r2SCAN+rVV10 with independent particles and HSE06's gap predicts that ClF2Si in P21/c, #14 has an electronic permittivity by independent particles of 2.66, a Abbe number of 8.2, a spread of the onset of absorption between polarisations of 2.27 eV, a limiting solar efficiency of a film 500 nm thick of 5.4 % and an absorption coefficient at 589 nm of 0.00 per μm.
r²SCAN predicts that LaO6Ra2Sb in Fm-3m, #225 has a formation energy of -2.81 eV/atom.
r²SCAN gives AsCs10F27Zr5 in Cm, #8 a static dielectric constant of 9.7.
r²SCAN predicts that AcI in Fm-3m, #225 has a formation energy of -0.92 eV/atom.